Computed values

gas-phase dissociative ionization e⁻ + Al(iPr)Cl → AlCl + iPr⁺ + 2 e⁻
functional: CCSD(T)//ωB97X-D3(BJ)
remark: not checked against measurements
thermochemical threshold at 0 K: 8.45 eV